DFT results

compound	case	method	remark	core-level Zr 3d binding-energy shift (relative to the perfect crystal) [eV]
monoclinic zirconium dioxide	F_O-Ge_Zr, charge +1, on the O site with 3 Zr at 2.05 to 2.16 Å, atom: Zr with 6 O at 2.04 to 2.25 Å and 1 F at 2.20 Å, 2.2 Å from the defect	HSE06 ΔSCF on r2SCAN geometries	such values missed their lab check, which had only other elements	0.44